β-Si3N4 (P63/m), O on N's site, 2c (on the threefold axis) N site, charge -1 by r2SCAN → on-site force constant of O along the softest direction 7.4 eV/Å², middle eigenvalue of the on-site force-constant matrix of O 16.2 eV/Å², O self-force constant along the stiffest principal axis 48.1 eV/Å²
amorphous oxide with a metal composition of In:Ga:Zn = 3:1:1, O atom (bonded to 4 In; 3.14 Å from the defect) at an O vacancy holding two H (charge +2; as one H on metal and a hydroxyl; the missing O was bonded to 3 In; nearest metals In at 1.8 Å, In at 2.5 Å, In at 2.7 Å, Zn at 3.3 Å and In at 3.5 Å) by r2SCAN (remark: such values missed their lab check; a learned potential made the glass) → ¹⁷O C_Q 0.88 MHz, electric-field-gradient (EFG) asymmetry η 0.89
the gas-phase ion-pair formation e⁻ + SeCl2 → SeCl⁺ + Cl⁻ + e⁻ by ωB97M-V//ωB97X-D3(BJ) (remark: not checked against measurements) → thermodynamic energy threshold E_thr at 0 K 8.20 eV
the reaction Ni(iPr-amd)2* → Ni(CH3CH(CH3)NC(CH2)NCH(CH3)CH3)(iPr-amd)* + H* on Si-terminated NiSi2(111), iPr-amd: N,N'-diisopropylacetamidinate by harmonic transition-state theory on rev-vdW-DF2 (remark: this method missed its lab check on barriers) → log10 of the rate constant of the forward reaction in s⁻¹ at 200 °C -6.1, log10 of the rate constant of the forward reaction in s⁻¹ at 300 °C -2.8, log10 of the rate constant of the forward reaction in s⁻¹ at 400 °C -0.4, log10 of the reverse rate constant in s⁻¹ at 300 °C, per site at unit coverages -7.0, log10 of the reactive sticking coefficient at 300 °C 0.0
amorphous hydrogenated carbon (a-C:H) containing 36 at.% hydrogen (C₉₆H₅₄ model), one CH4 molecule, one simulation cell's bottleneck, ring of 28 C atoms, centered 1.35 Å from the closest atom of the pristine glass, closest contact H···H = 1.75 Å by rev-vdW-DF2 on r2SCAN+rVV10 geometries (remark: not checked against measurements; the glass is a bond-switching model) → energy barrier for permeation from the gas phase to the highest saddle point on the most favourable path through the glass 2.46 eV, migration barrier from the lowest-energy site to the highest saddle point on the most favorable path through the glass 1.99 eV
gaseous MnMe(CO)2, name: dicarbonyl(methyl)manganese by PBE0-D3(BJ)//ωB97X-D3(BJ) (remark: the triplet is spin-contaminated, so the true gap may differ much) → triplet–quintet electronic energy gap, E(triplet) − E(quintet) 0.51 eV
amorphous In-Ga-Zn oxide (In:Ga:Zn = 2:1:2), Zn atom (neighbours O at 1.84, 1.87 and 2.16 Å; nearest metal Zn at 2.81 Å; 2.08 Å from the defect) at an O vacancy (charge +1; the missing O was bonded to 1 In and 3 Zn; nearest metals Zn at 1.5 Å, Zn at 2.1 Å, In at 2.5 Å, Zn at 3.5 Å and Ga at 3.6 Å) by r2SCAN (remark: not checked against measurements; a learned potential made the glass; it may ionize in a larger cell; the isotropic part lacks core polarization; this form is never the stable one in HSE06) → ⁶⁷Zn isotropic hf coupling 66.6 MHz, smallest-magnitude principal value of the ⁶⁷Zn hyperfine tensor 57.8 MHz, ⁶⁷Zn hyperfine coupling Ayy (intermediate-magnitude principal value) 63.5 MHz, principal value of A(⁶⁷Zn) with the largest magnitude 78.5 MHz
the reaction SiF2(CH3)2* → SiF2CH3* + CH3* on Ru(0001) by r2SCAN+rVV10//rev-vdW-DF2 (remark: the same calculation in rev-vdW-DF2 missed its lab check) → energy barrier for the surface reaction from the adsorbed initial state 0.61 eV, ETS relative to the gas-phase reactant 0.04 eV
a-InGaZnO₄ model prepared by cooling at 3 K/ps, O atom (bonded to 1 In, 2 Ga and 1 Zn; 3.77 Å from the defect) at an O vacancy holding two H (charge 0; as two H on metals; the missing O was bonded to 3 Ga; nearest metals Ga at 1.6 Å, Ga at 2.1 Å, Ga at 2.8 Å, Ga at 2.9 Å and Zn at 3.3 Å) by HSE06 on r2SCAN geometries (remark: such values missed their lab check; a learned potential made the glass; includes a lasting rearrangement of the glass) → ¹⁷O C_Q -2.52 MHz
bare W(110), C atom (bonded to 2 O, and to 2 W of the surface) of intact adsorbed CO2, coverage 0.88 per nm² by r2SCAN on r2SCAN+rVV10 geometries (remark: at best metastable, as a reacted form is lower) → Q_Bader of C (ground state) 0.80 e, Bader charge on C in the core-hole state, including the charge of the hole -0.05 e, extra electrons in the adsorbate's Bader volumes with the core hole relative to the ground state (overestimate of charge transfer) 0.99
the gas-phase reaction ZnCl(OiPr) → ZnCl(OH) + propene by PBE0-D3(BJ) (remark: not checked against measurements) → enthalpy of activation at 298 K (one step) 242.6 kJ mol⁻¹, entropy of activation at 298 K and 1 bar (one step) 15 J/(mol K)
gas-phase ion-pair formation e⁻ + RuCpEt → RuEt⁺ (rearranged) + Cp⁻ + e⁻ by PBE0-D3(BJ)//ωB97X-D3(BJ) (remark: not checked against measurements) → thermodynamic energy threshold E_thr at 0 K 9.03 eV
amorphous SiO₂ with 4.1 OH per 100 Å² of surface, MoO2Cl2 adsorbed on a full inhibitor layer of pyridine (bound by pyridine → pyridine*; 2.1 per nm²), in-plane cell area 1.45 nm² by r2SCAN+rVV10 (remark: not checked against measurements; one patch of a glass that a learned potential made; the slab has a lower form) → molecular E_ads, negative for exothermic adsorption -1.15 eV
amorphous In-Ga-Zn oxide (In:Ga:Zn = 1:3:2), H atom (neighbours Ga at 1.53 Å (which has 3 O); nearest O at 2.53 and 2.70 Å) at an O vacancy holding one H (charge -1; as H on metal; the missing O was bonded to 3 Ga; nearest metals Ga at 1.6 Å, Ga at 1.8 Å, Ga at 2.1 Å, Ga at 3.4 Å and Ga at 3.6 Å) by r2SCAN (remark: such values missed their lab check, which had only other elements; a learned potential made the glass; metals trap two of the electrons, and in HSE06 such forms are almost never as stable as charge +1) → quadrupolar coupling C_Q(²H) 0.084 MHz, electric-field-gradient (EFG) asymmetry η 0.02
PtSi (Pnma), free-standing 0.9 nm thick (010) film, 5 atomic layers by RPBE on rescaled r2SCAN geometries (remark: this method missed its lab check on elements' work functions) → electron work function 4.84 eV
one Co atom on free-standing graphene with a divacancy by RPBE on r2SCAN+rVV10 geometries (remark: not checked against measurements; leaving the opening costs more) → trans-sheet penetration energy barrier measured from the as-landed position 0.01 eV
Y_Hf–V_O complex at the 180° (010) domain wall in orthorhombic Pca2_1 Hf₀.₅Zr₀.₅O₂, for a complex in the +1 charge state at (0, 0, 0) and (-0.25, -0.25, -0.25) of the nonpolar parent cell, one per 53 Å² of wall, 3-fold oxygen site, cation layers alternating along c, tetragonal distortion inverted, polar layers in registry, Pbca-like wall advancing as O moves through the cation plane by r2SCAN+rVV10 (remark: not checked against measurements) → domain-wall motion barrier without the defect, for the same wall area 0.743 eV
regular network O atom close to the interface of amorphous HfO₂ on amorphous InGa₃Zn₂O₈, 2.5 Å into the amorphous InGa3Zn2O8 from interface 1, total charge +1, reaction: O-H → H on another O, sought towards the channel's middle by HSE06 (remark: one path at one site in one model; not checked against measurements) → activation barrier in the forward direction 0.41 eV, Ea,rev 1.41 eV, reaction energy (negative = exothermic) -1.00 eV
amorphous HfO₂ with 6.7 OH per 100 Å² of surface, reaction O-H* + Ru(PhEt)(Et-chd) → O-Ru(PhEt)(Et-chd·H)* (Ru(PhEt)(Et-chd) = (1-ethyl-1,4-cyclohexadiene)(ethylbenzene)ruthenium), surface cell area 1.19 nm², p = 10 Pa by transition-state theory on r2SCAN+rVV10 (remark: this method missed its lab check on sticking probabilities; a lower path may exist; a structure isn't fully relaxed; crowded by its periodic images; one patch of a glass that a learned potential made; the product can fall back, so it assumes a further step that takes 1 s) → log10 of the site-normalised net rate (s⁻¹) at 150 °C, parallel reactions not considered -6.7, log10 of the site-normalised net rate (s⁻¹) at 250 °C, parallel reactions not considered -8.1, log10 of the site-normalised net rate (s⁻¹) at 350 °C, parallel reactions not considered -9.4, log10 of the site-normalised net rate (s⁻¹) at 450 °C, parallel reactions not considered -10.4
vanadium-for-hafnium substitution in an isolated 1T-phase HfSe₂ monolayer by HSE06 (remark: depends on the cell's size; a hybrid suits the metal reservoir poorly; not checked against measurements) → formation energy when neutral (from bcc V and hcp Hf) 2.18 eV
gas-phase reaction In(Me-amd) → In + Me-amd, Me-amd: N,N'-dimethylacetamidinato by a collision-limit estimate on PBE0-D3(BJ) (remark: not checked against measurements; spin-orbit coupling is treated only roughly) → log10 of the upper limit to the high-pressure-limit rate constant (s⁻¹) at 200 °C -17.2, log10 of the upper limit to the high-pressure-limit rate constant (s⁻¹) at 300 °C -11.4, log10 of the upper limit to the high-pressure-limit rate constant (s⁻¹) at 400 °C -7.3
CH₃C(CH₂)NC(CH₃)NC(CH₂)CH₂* + O* → CH₃C(CH)NC(CH₃)NC(CH₂)CH₂* + OH* on Cu(111) by r2SCAN+rVV10//rev-vdW-DF2 (remark: the same calculation in rev-vdW-DF2 missed its lab check) → activation energy relative to the separately adsorbed reactants 0.78 eV
wurtzite GaN, (0001) film at +3% biaxial strain, lowest unconstrained path found for polarization reversal in 48 formula units by r2SCAN+rVV10 (remark: not checked against measurements) → ΔEsw (switching barrier) 108.0 meV per formula unit
otherwise H-saturated Ge(110), reaction GeH3* → GeH* + H2(g) (elimination from an adsorbed fragment; the group's H leaves with one of its own H atoms) at two bonded surface atoms (Ge-GeH3 and Ge-H), in-plane supercell area 1.36 nm² by ωB97M-V//r2SCAN+rVV10 (remark: not checked against measurements; a higher saddle may lie on the way; a lower path may exist; the saddle covers only part of the step; the surface rearranged as it relaxed) → forward activation energy 1.88 eV, reverse reaction barrier relative to the adsorbed product state 0.45 eV